Computed values

Calculations on the Vac_Ge^0 defect in Na6CdGe2 (C2/m, #12) (36-atom host supercell) with r2SCAN yield a maximum host-atom displacement Δr_max of 0.465 Å.

With r2SCAN, we obtain for the H_i^0 defect in La2Pd3AlSi4 (P-4m2, #115) (40-atom host supercell) a maximum host-atom displacement Δr_max of 0.074 Å.

Calculations on a neutral Si vacancy (site 1 of 3) in Si3CGe2 (Cm) (36-atom cell) with r2SCAN yield a maximum host-atom displacement Δr_max of 0.442 Å.

Calculations on the Vac_Ti^0 defect (site 2 of 2) in ZrTi2SnS8 (P3m1, #156) (36-atom host supercell) with r2SCAN+D3(BJ) (remark: doubtful: the cells may differ in a second way, such as a distortion that only some of them made, so their differences needn't come from the stated change) yield a maximum host-atom displacement Δr_max of 1.140 Å.

With r2SCAN, we obtain for the H_i^0 defect in Hf4O (R-3, #148) (30-atom host supercell) a maximum host-atom displacement Δr_max of 0.095 Å.

Calculations on the N_i^0 defect in SrRh2Ga2 (I4/mmm, #139) (25-atom host supercell) with r2SCAN yield a maximum host-atom displacement Δr_max of 0.439 Å.

Calculations on the Pd_i^0 defect in CaYPd5Si2 (P4/mmm, #123) (36-atom host supercell) with r2SCAN yield a maximum host-atom displacement Δr_max of 0.427 Å.

With PBEsol, we obtain for a neutral O vacancy in GdPd2O4 (I41/a) (28-atom cell) a maximum host-atom displacement Δr_max of 0.170 Å.

With PBEsol, we obtain for the C_i^0 defect in SiO2 (P1, #1) (24-atom host supercell) a maximum host-atom displacement Δr_max of 1.498 Å.

With r2SCAN, we obtain for the O_i^0 defect in Sc3Pd2Ni (P4/mmm, #123) (24-atom host supercell) a maximum host-atom displacement Δr_max of 0.395 Å.

With r2SCAN, we obtain for the He_i^0 defect in RbC3O3 (C2/m, #12) (28-atom host supercell) a maximum host-atom displacement Δr_max of 0.437 Å.

With HSE06, we obtain for the Cu_i^0 defect in BaTlO6I (P312, #149) (27-atom host supercell) (remark: doubtful: a label or description may not fit the structure that was computed) a maximum host-atom displacement Δr_max of 2.338 Å.

Calculations on a neutral O interstitial in MgAu6In (P-6m2) (24-atom cell) with r2SCAN yield a maximum host-atom displacement Δr_max of 0.409 Å.

Calculations on the Ag_i^0 defect in Ag4Cu3 (R3m, #160) (28-atom host supercell) with r2SCAN yield a maximum host-atom displacement Δr_max of 2.795 Å.

Calculations on the La_i^0 defect in La2YNi (Pnma, #62) (32-atom host supercell) with PBEsol yield a maximum host-atom displacement Δr_max of 0.502 Å.

Calculations on a neutral H interstitial in Cu3Al (P63/mmc) (24-atom cell) with r2SCAN yield a maximum host-atom displacement Δr_max of 0.037 Å.

Calculations on a neutral Cu interstitial in SrMgCu2 (P63/mmc) (32-atom cell) with r2SCAN (remark: doubtful: the result may have an error that comes from the set-up or the analysis) yield a maximum host-atom displacement Δr_max of 2.276 Å.

Calculations on the H_i^0 defect in HfPd2Ag (P4/mmm, #123) (32-atom host supercell) with r2SCAN yield a maximum host-atom displacement Δr_max of 0.122 Å.

With r2SCAN, we obtain for the O_i^0 defect in Zr3GeO8 (I-42m, #121) (24-atom host supercell) a maximum host-atom displacement Δr_max of 0.998 Å.

With r2SCAN, we obtain for a neutral Ne interstitial in RaCoTeO6 (P312) (27-atom cell) a maximum host-atom displacement Δr_max of 0.087 Å.

Calculations on the Li_i^0 defect in ordered Sc0.125In0.875N (C2/m, #12) (32-atom host supercell) with r2SCAN yield a maximum host-atom displacement Δr_max of 0.289 Å.

Calculations on the O_i^0 defect in Ba5InGa2 (I4/mcm, #140) (32-atom host supercell) with r2SCAN yield a maximum host-atom displacement Δr_max of 0.539 Å.

With r2SCAN, we obtain for the H_i^0 defect in Ta2Mo (I4/mmm, #139) (27-atom host supercell) a maximum host-atom displacement Δr_max of 0.059 Å.

With r2SCAN, we obtain for the O_i^0 defect in HfTiGe (P4/nmm, #129) (24-atom host supercell) a maximum host-atom displacement Δr_max of 0.140 Å.

With r2SCAN, we obtain for a neutral C interstitial in Sc3ZnO (P63/m) (30-atom cell) a maximum host-atom displacement Δr_max of 0.253 Å.

Calculations on a neutral H interstitial in Ti3CrN4 (Pmmm) (32-atom cell) with PBEsol yield a maximum host-atom displacement Δr_max of 0.253 Å.

With r2SCAN, we obtain for the B_i^0 defect in Ti6NO (P-31c, #163) (64-atom host supercell) a maximum host-atom displacement Δr_max of 0.032 Å.

Calculations on the La_i^0 defect in LaNi4Cu (P-6m2, #187) (36-atom host supercell) with r2SCAN yield a maximum host-atom displacement Δr_max of 0.640 Å.

Calculations on a neutral S interstitial in GeBi4S7 (Cm) (36-atom cell) with r2SCAN+rVV10 yield a maximum host-atom displacement Δr_max of 0.694 Å.

With r2SCAN, we obtain for the Vac_Te^0 defect in ordered Hg0.8Zn0.2Se0.2Te0.8 (I-4, #82) (30-atom host supercell) a maximum host-atom displacement Δr_max of 2.485 Å.

Calculations on the Sn_i^0 defect in SnGe2Si9 (Cm, #8) (36-atom host supercell) with r2SCAN yield a maximum host-atom displacement Δr_max of 1.562 Å.

With r2SCAN, we obtain for the P_i^0 defect in In3N2P (P1, #1) (24-atom host supercell) a maximum host-atom displacement Δr_max of 0.750 Å.